Computed values

According to DD-PBE0, self-trapped holes (a peroxide at charge +2) in amorphous InGaZnO4 (cooled at 3 K/ps) (on atoms within a few Å of an O site at the top of the valence band, originally bonded to Ga at 1.84 Å, Ga at 1.90 Å, Zn at 1.97 Å, In at 2.22 Å) (remark: a learned potential made the glass; not checked against measurements, and a related check on crystals missed; one site in one model) has a (2+/0) charge transition level below the CBM of 2.15 eV and a (2+/0) charge transition level above the VBM of 1.44 eV.
At the HSE06-D3//r²SCAN+rVV10 level, SiCl4 on an amorphous SiO2 surface with an Si-CH3 density of 4.1 nm⁻² (coverage 0.69 per nm², reacted: split into SiCl3 (on O) and Cl (on Si), 1 Si-Cl bond opened) (remark: not checked against measurements; one small patch, and a learned potential made the glass; other products may be lower) shows a reactive adsorption energy E_ads vs. gas-phase adsorbate (more negative = stronger binding) of -1.97 eV.
According to RPBE//rev-vdW-DF2, AlI3 adsorbed on (110)-oriented, Al/Ir-terminated IrAl after prior adsorption of 7.8 Cl atoms per nm² (1.02 nm² cell) (remark: the same calculation in rev-vdW-DF2 missed its lab check on clean surfaces; the layer rearranges into a higher form than its reference, and a lower one may exist; it may split as it lands; it binds differently on the clean surface) has an adsorption energy difference from the bare surface (positive if weaker) of 2.71 eV.
According to r²SCAN+rVV10, atomic Br adsorbed on fluorinated monoclinic HfO2(-111), with 18.3 F per nm² (coverage 0.76 per nm²) (remark: the surface is metastable, as it has a lower form; a bond of the surface opens) has a shortest bond from adsorbate Br to surface Hf of 3.09 Å.
According to RPBE//r²SCAN+rVV10, the removal of one surface atom as GeHCl2(g) on HCl-covered Ge(100), 6.3 molecules/nm² adsorbed on the clean p(2×2) buckled-dimer reconstruction (1.28 nm² cell) (remark: not checked against measurements; a rebuilt layer, which a real surface needn't reach; an upper bound) has a ΔE_rem (minimum over sites found, any ligands supplied by the surface) of 1.52 eV.
At the scalar-relativistic MP2 level, the N + Y system (two neutral atoms in free space) (lowest electronic state found, classical scattering by the repulsive part of the potential, by centre-of-mass energy) (remark: not checked against measurements) shows an elastic momentum-transfer cross section Qm at 100 eV of 2.53 Å², an elastic momentum-transfer cross section Qm at 300 eV of 1.53 Å², an elastic momentum-transfer cross section Qm at 1000 eV of 0.723 Å² and an elastic momentum-transfer cross section Qm at 3000 eV of 0.318 Å².
At the DD-r²SCAN level, silicon-site zinc in β-silicon nitride (net spin 1 μB at charge -1 and 0 μB at charge -2) (remark: such barriers missed their lab check, and real ones can be far lower) shows a hole capture barrier from Marcus theory (initial charge state -2) of 0.38 eV.
According to r²SCAN+rVV10, the removal of one surface atom as InF3(g) on initially clean InP(110) after adsorption of 12.2 F atoms per nm² (1.47 nm² cell) (remark: not checked against measurements; a rebuilt layer, which a real surface needn't reach; an upper bound) has a ΔE_rem (minimum over sites found, any ligands supplied by the surface) of 5.41 eV.